DFT results

Task: estimate the DFT (r2SCAN) result for CaNiZn (P63/mmc).
Answer: quadrupole coupling size (Ni) 4.59 MHz, highest NQR line (Ni) 2.30 MHz, field gradient Vzz (Zn) 6.77 ×10²¹ V/m², field gradient's asymmetry (Zn) 0.00, quadrupole coupling size (Zn) 20.0 MHz and highest NQR line (Zn) 5.99 MHz